Simulation summary

LiSeAsS (010) surface (Cm, monoclinic), t_film = 13.2 Å by TASK => calculated band gap 1.00 eV
Ag₄Zn₅Al (110) surface (P4/mmm, tetragonal), t_film = 5.9 Å by HSE06 hybrid DFT => calculated band gap 0.00 eV